manganese at the Σ5 [001](210) symmetrical tilt grain boundary in fcc copper, replacing Cu, 7.0 solute atoms per nm²
functional: PBEsol + Landauer transport
remark: the same calculation in r2SCAN missed its lab check on pure metals' clean boundaries; what a magnetic solute adds depends strongly on the functional; may not be converged
RA_↑: 0.419 fΩ m²
specific resistance of the spin-down channel: 1.06 fΩ m²